Simulation summary

LaVF7 in Pmmn; r2SCAN+rVV10; calculated density 4.74 g/cm^3; energy above the lowest-energy combination of other phases 29 meV/atom; E_coh per atom 5.45 eV/atom